Compound; Symmetry; Case; Functional; Remark; Theoretical VBM–CBM gap [eV]
Hg3IBr5; Cc; -; hybrid DFT (HSE06); -; 3.02
tetragonal NdOs4B4; #86; -; DFT (PBE); 4f levels left out; 0.00
rhombohedral Cs3TlF6; #167; -; hybrid DFT (HSE06); -; 5.78
rhombohedral Li3Sc2S4Cl; #166; -; hybrid DFT (HSE06); -; 2.64
trigonal Li2VO2; #164; -; DFT (r2SCAN); -; 2.41
orthorhombic Cs2ZnSiO4; #36; -; hybrid DFT (HSE06); -; 5.18
hexagonal Ge3N4; #194; -; hybrid DFT (HSE06); -; 2.19
tetragonal CrNbVO6; #113; -; r²SCAN+U; -; 0.89
monoclinic Dy4Te3S4; #12; -; hybrid DFT (HSE06); 4f levels left out; 2.11
monoclinic LiH2PO4; #5; -; hybrid DFT (HSE06); -; 7.51
monoclinic Mg3TeSeS; #4; -; hybrid DFT (HSE06); -; 3.60
monoclinic As3PO2S4; #11; -; r²SCAN+D4; -; 2.38
trigonal Ru2Rh3; #164; -; DFT (r2SCAN); -; 0.00
orthorhombic Nb2RuSi; #65; -; DFT (r2SCAN); -; 0.00
hexagonal LuMgNi2As2; #194; -; DFT (r2SCAN); -; 0.00
LiAgMg2F6; Immm; -; hybrid DFT (HSE06); -; 4.67
orthorhombic AgBi2O2I3; #20; -; r²SCAN+rVV10; -; 0.00
trigonal Ag2BaS2; #164; -; hybrid DFT (HSE06); -; 1.97
WO2(TeO3); P-1; -; hybrid DFT (HSE06); -; 4.28
orthorhombic CsRbAgIBr2; #62; -; HSEsol; -; 3.81
monoclinic RbAuCl3; #12; start: r²SCAN; GW (G₀W₀@r²SCAN); -; 1.21
triclinic TeOBr2Cl2; #1; -; hybrid DFT (HSE06); -; 2.69
CsCr2F5; P-62m; -; r²SCAN+U; -; 1.97
rhombohedral K2Sr2NF3; #166; start: HSE06; GW (G₀W₀@HSE06); -; 3.44